Calculated properties

Compound	Symmetry	Case	Functional	Result
ScZrFe4	F-43m	-	DFT (r2SCAN)	D_calc 6.76 g/cm^3; signed distance to the hull of all other phases (positive above) -11 meV per atom; cohesive energy E_c 4.94 eV/atom; Fermi-level density of states 0.34 per eV per atom
Mn-Co-Al compound MnCo₄Al₅	P4/mmm	(111) facet	DFT (r2SCAN)	E_vac − E_F 4.65 eV
Hf-Ru-Cu compound Hf₂₆Ru₂₇Cu	Pm3̄m	NSP calculation	DFT (r2SCAN)	atomic volume 16.7 Å³ per atom
Mg2MnN2	I4/mmm	-	r2SCAN+rVV10	net magnetization 0.00 μ_B/atom
RbSSeY	R3m	-	HSE06+D3	enthalpy of formation -2.11 eV/atom
CuZn₂AlP₈ (copper zinc aluminum phosphide)	P2₁/c	-	r2SCAN+rVV10	atomic volume 19.1 Å³ per atom
K₃Mo₄O₁₂ (potassium molybdenum oxide)	R3̄	-	r2SCAN+U	enthalpy of formation -2.11 eV/atom
As₂Ba₄Br	R3̄m	(0001) facet	r2SCAN+rVV10	specific surface energy 0.27 J m-2
HfKO₄Rb	P2₁/c	-	hybrid DFT (HSE06)	computed band gap 5.44 eV
Lu₂O₈SSi	I4̄m2	-	DFT (r2SCAN)	bulk elastic modulus 152 GPa
ThSiO	Cmcm	-	DFT (r2SCAN)	rigidity modulus 76 GPa; Young's modulus 191 GPa
Cs-Co-Ga compound Cs₂Co₃Ga₁₃	Pmma	-	r2SCAN+rVV10	net magnetization 0.00 μ_B/atom
ordered HfGa₀.₅Al₀.₅	I4₁md	-	DFT (r2SCAN)	signed distance to the hull of all other phases (positive above) 38 meV per atom; Fermi-level density of states 0.43 per eV per atom
La₄Pd₂HfTe₈ (lanthanum palladium hafnium telluride)	I4̄	-	hybrid DFT (HSE06)	computed band gap 1.24 eV
CsTcO4	Pnma	-	r2SCAN+rVV10	D_calc 4.28 g/cm^3; signed distance to the hull of all other phases (positive above) -152 meV per atom; cohesive energy E_c 5.02 eV/atom
AsBi₃Te₃	P2₁/m	-	r2SCAN+rVV10	D_calc 7.70 g/cm^3; signed distance to the hull of all other phases (positive above) 73 meV per atom; cohesive energy E_c 2.73 eV/atom
Bi₂Ti₅Sn₁₇O₄₈ (bismuth titanium tin oxide)	C2	-	r2SCANh	atomic volume 11.9 Å³ per atom
AsBHf₂O₈	I4̄	-	DFT (r2SCAN)	atomic volume 9.4 Å³ per atom
La-Ir compound La₄Ir₁₁	C2/m	-	DFT (r2SCAN)	D_calc 15.74 g/cm^3; signed distance to the hull of all other phases (positive above) 77 meV per atom; cohesive energy E_c 6.82 eV/atom; Fermi-level density of states 0.78 per eV per atom
CaLa₂ZrO₆ (calcium lanthanum zirconium oxide)	P2₁	-	DFT (r2SCAN)	atomic volume 15.0 Å³ per atom
La-Mg-Pd compound LaMgPd	P6̄2m	-	r2SCAN+rVV10	bulk elastic modulus 65 GPa
Na₂PbSe₃SnSrTe	R3m	-	HSE06 with spin-orbit coupling	ΔE_g (smallest vertical gap minus band gap, HSE06 with SOC) 0.02 eV; E_g(HSE06) − E_g(HSE06+SOC) 0.37 eV
CsTaWN₄ (cesium tantalum tungsten nitride)	P6₃	-	hybrid DFT (HSE06)	computed lowest direct bandgap 2.70 eV
Mn-Co-Al compound Mn₂CoAl	F4̄3m	-	DFT (r2SCAN)	atomic volume 12.4 Å³ per atom